DFT results

## Si(110), with one H on each top Si atom, after adsorbing 9.6 H per nm², removal of one surface atom as SiH4(g), 1.25 nm² cell
HSE06//r2SCAN+rVV10 results
remark: not checked against measurements; a rebuilt layer, which a real surface needn't reach; an upper bound
removal energy at the easiest site found, with any ligands taken from the surface: 0.47 eV